Relaxed structures from a DFT study of these cases:
- a Ga dangling bond (backed by three N) with added H near the interface of SiO2 on the polar faces of Al0.25Ga0.75N
- a Ga dangling bond (backed by three N) near the interface of SiO2 on the polar faces of Al0.25Ga0.75N

They can include metastable forms and reference structures, such as a clean host or a free molecule. Learned potentials proposed many of the starting structures, and made any amorphous part.

A periodic cell (Al20Ga59H6N75O73Si33, charge +1, net moment 1 μB), relaxed in HSE06:
266
Lattice="11.4786 0 0 -0.4415 11.4701 0 0.8757 -0.6175 24.9292" pbc="T T T"
N 8.5 7.175 0.489
N 2.306 8.833 0.453
N 4.63 11.059 0.597
N 9.409 4.153 0.693
N 3.301 5.711 0.727
N 0.169 6.44 0.719
N 5.427 7.929 0.695
N 6.246 4.888 0.753
N 1.889 0.408 0.877
N 10.377 1.13 0.94
N 7.231 1.899 0.878
N 1.04 3.388 0.861
N 10.762 9.56 0.852
N 7.79 10.316 0.854
N 4.14 2.688 0.961
Ga 10.3 7.709 1.236
Ga 4.099 9.296 1.22
Ga 3.752 0.842 1.319
Ga 11.161 4.693 1.347
Ga 8.035 5.404 1.252
Ga 1.929 7.028 1.273
Ga 7.225 8.507 1.31
Al 1.06 10.059 1.286
Ga 6.8 0.079 1.356
Ga 9.018 2.39 1.413
Ga 2.794 3.968 1.431
Al 5.025 6.168 1.379
Al 9.493 10.851 1.442
Al 0.599 1.649 1.464
Ga 5.915 3.165 1.505
N 8.042 5.447 3.244
N 10.281 7.717 3.217
N 4.113 9.224 3.224
N 1.109 9.979 3.206
N 6.782 0.084 3.307
N 3.734 0.851 3.292
N 0.634 1.64 3.328
N 11.176 4.688 3.293
N 5.013 6.216 3.28
N 1.979 7.011 3.261
N 7.167 8.481 3.259
N 9.452 10.79 3.316
N 8.981 2.403 3.357
N 5.917 3.202 3.417
N 2.815 3.995 3.366
Ga 1.958 0.323 3.874
Ga 10.331 1.119 3.926
Ga 4.129 2.651 3.943
Ga 1.037 3.433 3.943
Ga 9.397 4.208 3.923
Al 6.327 4.973 3.916
Al 3.269 5.747 3.906
Ga 0.172 6.48 3.873
Ga 8.52 7.219 3.89
Al 5.43 7.986 3.86
Al 2.392 8.756 3.882
Ga 10.789 9.497 3.86
Ga 7.668 10.27 3.913
Ga 4.581 11.017 3.916
Ga 7.217 1.869 3.966
N 1.945 0.335 5.824
N 6.331 4.97 5.814
N 3.24 5.754 5.812
N 8.53 7.244 5.849
N 5.424 8.025 5.775
N 2.411 8.737 5.814
N 10.781 9.508 5.814
N 10.326 1.107 5.866
N 7.199 1.836 5.904
N 4.121 2.645 5.886
N 1.002 3.44 5.878
N 9.447 4.211 5.874
N 0.193 6.45 5.855
N 7.632 10.306 5.876
N 4.606 11.006 5.885
Ga 8.989 2.392 6.446
Ga 2.789 3.955 6.442
Al 11.191 4.693 6.442
Al 1.936 6.98 6.415
Al 4.152 9.252 6.44
Ga 1.062 10.028 6.445
Ga 9.439 10.777 6.443
Al 6.773 0.084 6.475
Ga 3.705 0.836 6.469
Ga 0.623 1.617 6.461
Ga 5.903 3.183 6.476
Ga 8.085 5.461 6.503
Ga 5.019 6.247 6.486
Ga 10.309 7.74 6.452
Ga 7.182 8.505 6.485
N 11.191 4.662 8.333
N 1.94 6.959 8.328
N 6.77 0.104 8.377
N 3.676 0.878 8.43
N 0.655 1.572 8.411
N 8.986 2.378 8.372
N 5.872 3.221 8.435
N 2.82 3.915 8.381
N 10.282 7.765 8.412
N 4.191 9.228 8.358
N 1.069 10.087 8.42
N 9.449 10.761 8.391
N 8.039 5.44 8.463
N 5.07 6.246 8.486
N 7.143 8.479 8.458
Al 4.123 2.67 8.924
Ga 0.128 6.457 8.915
Ga 2.395 8.764 8.896
Al 1.959 0.363 9.032
Ga 10.318 1.099 8.962
Ga 7.215 1.906 9.008
Ga 1.046 3.382 9.012
Ga 9.419 4.161 8.989
Ga 3.292 5.676 9.01
Ga 7.664 10.278 8.989
Ga 4.57 11.037 9.006
Al 6.32 4.946 9.114
Ga 8.513 7.234 9.085
Al 5.434 8.005 9.138
Ga 10.786 9.529 9.065
N 4.089 2.717 10.765
N 2.375 8.691 10.836
N 10.307 1.115 10.876
N 9.437 4.11 10.907
N 0.176 6.477 10.857
N 7.702 10.288 10.914
N 1.989 0.378 10.99
N 7.265 1.912 10.966
N 1.003 3.304 10.964
N 3.22 5.719 10.999
N 8.524 7.227 11.045
N 4.538 11.02 11
N 6.307 4.922 11.08
Al 1.902 6.955 11.127
N 5.359 8.08 11.145
N 10.836 9.563 11.112
Ga 6.796 0.11 11.499
Ga 3.798 0.987 11.459
Al 0.559 1.539 11.545
Al 9.03 2.373 11.528
Ga 11.211 4.662 11.458
Ga 9.436 10.832 11.519
Ga 5.821 3.071 11.559
Ga 2.76 3.89 11.629
Ga 8.14 5.389 11.61
Al 3.956 9.332 11.638
Ga 1.197 10.041 11.566
Ga 10.335 7.718 11.709
Ga 7.227 8.548 11.685
Ga 4.979 6.216 11.786
O 5.083 1.999 13.027
O 2.689 9.723 13.1
O 11.727 0.989 13.178
O 9.358 2.228 13.233
H 2.796 3.796 13.156
O 11.319 5.11 13.23
O 6.929 -0.09 13.27
O 8.611 5.189 13.368
O 7.626 8.937 13.451
O 4.995 6.076 13.621
O 9.08 11.111 13.742
Si 10.31 1.14 13.938
Si 7.516 10.435 14.031
Si 10.007 5.109 14.105
H 10.058 7.425 14.506
Si 5.191 2.267 14.633
O 3.268 7.696 14.656
Si 3.005 9.278 14.678
O 6.359 3.414 14.798
O 4.388 10.044 14.922
Si 4.147 6.363 14.956
O 3.717 2.704 15.14
O 9.981 6.623 15.061
O 3.011 5.227 15.219
O 10.176 4.147 15.355
O 5.61 1.014 15.548
O 10.616 1.548 15.471
O 6.923 10.48 15.547
O 1.154 3.283 15.706
Si 2.705 3.758 15.821
O 1.863 9.546 15.796
O 7.734 5.583 15.853
Si 5.376 10.918 15.852
Si 11.082 2.997 16.052
Si 7.098 4.054 16.085
O 5.052 6.566 16.332
Si 8.822 6.683 16.33
O 8.626 8.282 16.498
O 10.908 9.618 16.62
O 8.156 3.03 16.738
O 5.942 4.274 17.187
Si 0.968 9.391 17.153
O 4.904 10.574 17.348
O 3.013 3.809 17.381
Si 9.47 9.414 17.358
O 10.63 3.061 17.61
O 8.613 10.758 17.626
Si 5.581 5.774 17.676
O 9.463 6.164 17.699
O 1.071 7.934 17.9
Si 9.069 2.966 18.091
O 1.413 10.544 18.212
O 6.945 6.307 18.446
Si 3.138 4.613 18.755
O 4.398 5.645 18.75
O 9.862 8.913 18.84
Si 5.371 -0.455 18.904
O 8.866 1.592 18.879
Si 8.436 5.782 18.924
Si 8.466 0.041 18.969
O 1.83 5.542 18.953
O 4.49 0.895 19.101
O 8.58 4.177 19.065
O 6.898 -0.074 19.171
Si 1.388 7.065 19.267
Si 1.683 -0.374 19.746
O 3.389 3.427 19.804
O 4.445 9.733 19.784
O 2.108 1.169 19.954
O 2.618 7.806 19.992
Si 3.59 1.849 20.075
Si 9.956 9.844 20.183
O 11.184 10.877 20.151
O 8.923 6.518 20.255
O 11.58 6.889 20.255
O 8.658 10.781 20.265
Si 3.269 9.1 20.712
O 2.129 10.244 20.782
Si 10.2 7.129 21.057
O 10.062 8.721 21.312
O 4.349 1.884 21.491
O 5.8 -0.252 22.099
O 3.637 8.652 22.23
O 10.09 6.459 22.549
Si 5.251 1.161 22.599
O 5.37 4.21 23.229
O 6.149 8.637 23.173
O 11.48 4.296 23.294
O 1.569 7.308 23.255
O 6.439 1.947 23.373
O 10.222 1.924 23.386
O 8.789 4.106 23.395
O 2.771 4.699 23.351
O 7.404 6.261 23.402
O 1.558 0.87 23.519
Ga 6.031 10.376 23.536
O 8.216 -0.566 23.587
O 4.681 6.618 23.556
O 8.745 8.331 23.57
Si 2.713 8.374 23.557
O 10.346 10.348 23.638
O 4.134 0.658 23.737
Ga 7.027 3.719 23.732
Ga 1.212 5.567 23.695
Si 8.959 6.745 23.681
O 2.031 9.861 23.681
Si 10.22 3.466 23.805
Si 6.155 7.237 23.849
Ga 11.29 0.592 23.89
Si 4.218 5.079 23.855
Si 2.73 -0.059 24.048
Si 8.876 9.853 24.016
H 8.071 1.251 24.784
H 1.943 2.75 24.767
H 11.584 9.043 24.763
H 5.109 2.106 24.877

A periodic cell (Al20Ga59H6N75O73Si33, charge +2), relaxed in HSE06:
266
Lattice="11.4786 0 0 -0.4415 11.4701 0 0.8757 -0.6175 24.9292" pbc="T T T"
N 8.499 7.171 0.494
N 2.305 8.83 0.456
N 4.629 11.057 0.597
N 9.41 4.152 0.698
N 3.3 5.71 0.73
N 0.168 6.439 0.723
N 5.426 7.928 0.696
N 6.245 4.886 0.756
N 1.889 0.406 0.878
N 10.376 1.128 0.944
N 7.23 1.898 0.879
N 1.039 3.387 0.864
N 10.761 9.556 0.857
N 7.789 10.314 0.861
N 4.139 2.687 0.962
Ga 8.034 5.401 1.25
Ga 10.299 7.706 1.235
Ga 4.098 9.295 1.214
Ga 3.752 0.841 1.313
Ga 11.161 4.692 1.347
Ga 1.929 7.027 1.271
Ga 7.224 8.505 1.307
Al 1.06 10.057 1.283
Ga 6.798 0.078 1.351
Ga 9.017 2.387 1.41
Ga 2.794 3.966 1.428
Al 5.024 6.167 1.377
Al 9.493 10.849 1.441
Al 0.598 1.647 1.461
Ga 5.914 3.163 1.502
N 8.043 5.446 3.249
N 10.281 7.715 3.225
N 4.112 9.223 3.225
N 1.108 9.978 3.21
N 6.781 0.084 3.308
N 3.733 0.85 3.292
N 0.633 1.639 3.329
N 11.177 4.688 3.3
N 5.012 6.214 3.282
N 1.978 7.009 3.268
N 7.168 8.478 3.263
N 9.453 10.789 3.321
N 8.981 2.401 3.359
N 5.916 3.199 3.419
N 2.815 3.993 3.368
Ga 1.958 0.324 3.866
Ga 10.332 1.12 3.921
Ga 4.129 2.649 3.937
Ga 1.039 3.431 3.938
Ga 9.397 4.204 3.917
Al 6.325 4.971 3.909
Al 3.269 5.744 3.901
Ga 0.172 6.478 3.87
Ga 8.52 7.217 3.887
Al 5.429 7.985 3.852
Al 2.392 8.755 3.876
Ga 10.789 9.495 3.856
Ga 7.666 10.27 3.903
Ga 4.581 11.016 3.908
Ga 7.217 1.868 3.961
N 1.945 0.337 5.823
N 6.33 4.967 5.813
N 3.241 5.751 5.814
N 5.422 8.023 5.773
N 2.412 8.737 5.816
N 10.78 9.506 5.824
N 10.327 1.109 5.868
N 7.2 1.836 5.906
N 4.12 2.643 5.886
N 1.003 3.436 5.878
N 9.447 4.207 5.875
N 0.192 6.449 5.871
N 8.53 7.242 5.86
N 7.631 10.307 5.874
N 4.606 11.006 5.885
Ga 8.988 2.39 6.443
Ga 2.788 3.951 6.435
Al 11.189 4.683 6.432
Al 1.943 6.981 6.404
Ga 10.308 7.74 6.443
Al 4.153 9.254 6.431
Ga 1.067 10.032 6.429
Ga 9.435 10.782 6.427
Al 6.771 0.085 6.468
Ga 3.706 0.836 6.461
Ga 0.624 1.617 6.458
Ga 5.901 3.179 6.468
Ga 8.082 5.45 6.488
Ga 5.02 6.245 6.475
Ga 7.175 8.509 6.467
N 11.191 4.652 8.332
N 1.952 6.961 8.33
N 6.771 0.103 8.376
N 3.677 0.876 8.429
N 0.655 1.572 8.418
N 8.987 2.38 8.377
N 5.87 3.218 8.435
N 2.816 3.91 8.382
N 10.282 7.765 8.449
N 4.19 9.229 8.355
N 1.074 10.093 8.418
N 9.445 10.768 8.386
N 8.035 5.427 8.46
N 5.075 6.244 8.483
N 7.133 8.484 8.45
Al 4.123 2.665 8.919
Ga 0.154 6.437 8.855
Ga 2.4 8.773 8.888
Al 1.965 0.369 9.033
Ga 10.319 1.103 8.962
Ga 7.213 1.905 9.002
Ga 1.048 3.378 9.016
Ga 9.42 4.157 8.992
Ga 3.304 5.665 8.998
Ga 8.471 7.221 9.029
Ga 10.795 9.565 9.009
Ga 7.662 10.282 8.983
Ga 4.57 11.04 9
Al 6.314 4.937 9.108
Al 5.426 8.004 9.128
N 4.087 2.716 10.763
N 0.193 6.48 10.832
N 2.379 8.698 10.831
N 10.311 1.101 10.878
N 9.443 4.113 10.922
N 7.707 10.282 10.908
N 1.988 0.377 10.994
N 7.267 1.912 10.964
N 0.996 3.314 10.982
N 3.224 5.712 10.991
N 8.514 7.22 11.031
N 4.538 11.019 10.999
N 6.307 4.923 11.081
Al 1.928 6.961 11.094
N 5.361 8.075 11.141
N 10.839 9.548 11.165
Ga 10.314 7.724 11.257
Ga 6.796 0.111 11.494
Ga 3.803 0.989 11.469
Al 0.559 1.535 11.55
Al 9.033 2.363 11.527
Ga 11.209 4.664 11.483
Ga 5.82 3.066 11.558
Ga 2.768 3.887 11.633
Ga 8.13 5.368 11.621
Al 3.964 9.333 11.633
Ga 1.224 10.048 11.597
Ga 9.422 10.836 11.556
Ga 7.21 8.561 11.685
Ga 4.976 6.213 11.79
O 5.08 1.994 13.022
O 2.662 9.729 13.099
O 11.729 0.973 13.178
O 9.366 2.219 13.229
H 2.799 3.807 13.16
O 11.28 5.308 13.21
O 6.927 -0.105 13.261
O 8.597 5.245 13.383
O 7.636 8.927 13.439
O 4.979 6.082 13.621
O 9.079 11.1 13.719
Si 10.312 1.13 13.94
Si 7.509 10.42 14.029
Si 9.99 5.153 14.115
Si 5.196 2.269 14.631
O 3.244 7.702 14.647
Si 2.99 9.286 14.683
O 6.365 3.419 14.78
O 4.372 10.055 14.91
Si 4.129 6.369 14.957
O 3.727 2.714 15.138
O 9.969 6.633 15.112
O 2.991 5.232 15.216
O 10.205 4.097 15.271
H 10.816 7.047 15.323
O 5.62 1.016 15.54
O 10.62 1.519 15.476
O 6.913 10.467 15.54
O 1.161 3.266 15.693
Si 2.707 3.758 15.824
O 7.729 5.601 15.828
O 1.845 9.547 15.798
Si 5.368 10.918 15.851
Si 11.089 2.977 16.037
Si 7.092 4.068 16.071
O 5.032 6.578 16.329
Si 8.772 6.71 16.363
O 8.578 8.301 16.535
O 10.89 9.573 16.599
O 8.161 3.06 16.724
O 5.931 4.29 17.165
Si 0.95 9.39 17.162
O 4.888 10.575 17.341
O 3.005 3.818 17.383
Si 9.455 9.428 17.368
O 10.624 3.086 17.587
O 8.619 10.784 17.619
Si 5.564 5.782 17.673
O 9.445 6.18 17.711
O 1.057 7.918 17.88
Si 9.067 2.985 18.083
O 1.372 10.542 18.221
O 6.937 6.313 18.431
Si 3.128 4.616 18.762
O 4.389 5.648 18.75
O 9.87 8.941 18.847
Si 5.364 -0.449 18.9
O 8.866 1.61 18.865
Si 8.421 5.79 18.938
Si 8.462 0.06 18.963
O 1.819 5.545 18.958
O 6.893 -0.059 19.148
O 4.481 0.898 19.097
O 8.574 4.186 19.064
Si 1.376 7.068 19.268
Si 1.67 -0.365 19.76
O 3.384 3.43 19.806
O 4.444 9.737 19.779
O 2.1 1.177 19.95
O 2.604 7.823 19.977
Si 3.584 1.851 20.077
O 11.563 6.904 20.249
Si 9.946 9.863 20.198
O 11.176 10.892 20.186
O 8.905 6.531 20.265
O 8.647 10.8 20.261
Si 3.266 9.106 20.708
O 2.132 10.255 20.783
Si 10.188 7.14 21.063
O 10.04 8.731 21.319
O 4.344 1.884 21.492
O 5.799 -0.249 22.095
O 3.633 8.648 22.221
Si 5.25 1.162 22.598
O 10.087 6.461 22.55
O 5.37 4.212 23.23
O 6.144 8.636 23.173
O 11.479 4.294 23.298
O 1.569 7.304 23.256
O 6.436 1.948 23.375
O 10.217 1.921 23.395
O 8.79 4.111 23.403
O 2.769 4.694 23.356
O 7.399 6.257 23.403
O 1.556 0.866 23.522
Ga 6.03 10.375 23.53
O 8.215 -0.569 23.592
O 4.674 6.619 23.56
O 8.738 8.325 23.581
Si 2.715 8.369 23.554
O 10.346 10.342 23.647
O 4.135 0.655 23.738
Ga 7.027 3.718 23.73
Ga 1.212 5.564 23.695
Si 8.955 6.738 23.683
O 2.034 9.856 23.683
Si 10.219 3.464 23.808
Si 6.152 7.236 23.848
Ga 11.288 0.589 23.89
Si 4.216 5.078 23.855
Si 2.73 -0.062 24.048
Si 8.874 9.849 24.021
H 8.071 1.251 24.785
H 1.942 2.75 24.769
H 11.581 9.04 24.768
H 5.11 2.106 24.878
